Compound  Space group  Case  Theory  Computed bandgap [eV]
SnMg₂GeO₆  No. 146  +0.8% uniaxial strain along [1-100]  DFT-PBEsol  3.1